Computed values

With r2SCAN+rVV10, we obtain for AuBi2Sb2 (C2/m) a shortest Au–Sb distance of 2.80 angstrom and a shortest Au–Bi distance of 2.94 angstrom.

With r²SCAN, we obtain for Zn6CuZr2 (P-3m1) a shortest Cu–Zn distance of 2.44 angstrom and a shortest Zr–Zn distance of 2.91 angstrom.

With r2SCAN+rVV10, we obtain for C19H14N2O2 (P-1) a shortest C–H distance of 1.08 angstrom, a shortest C–O distance of 1.23 angstrom, a shortest C–N distance of 1.29 angstrom and a dNN(C–C) of 1.33 angstrom.

Calculations on C16H12F5NO2 (P21) with r2SCAN+rVV10 yield a shortest H–N distance of 1.02 angstrom, a shortest C–H distance of 1.08 angstrom, a shortest C–O distance of 1.23 angstrom, a shortest C–F distance of 1.33 angstrom and a dNN(C–C) of 1.38 angstrom.

Calculations on BiGaAg2 (R-3m) with r²SCAN yield a shortest Ag–Ga distance of 2.69 angstrom and a shortest Ag–Bi distance of 3.11 angstrom.

Calculations on AmRb2Cl5 (Pnma) with r2SCAN+rVV10 yield a shortest Am–Cl distance of 2.72 angstrom and a shortest Rb–Cl distance of 3.23 angstrom.

With r2SCAN+U, we obtain for Mo2FeLiO8 (P-1) a shortest Mo–O distance of 1.71 angstrom, a shortest Fe–O distance of 1.96 angstrom and a shortest Li–O distance of 1.98 angstrom.

With r2SCAN+rVV10, we obtain for UI2F (R3m) a shortest U–F distance of 2.45 angstrom and a shortest U–I distance of 3.29 angstrom.